{"formula": "bromosilane", "sg": "Cmc21, No. 36", "case": "at 3 GPa", "xc": "rVV10", "atomic volume [Å3/atom]": 14.1}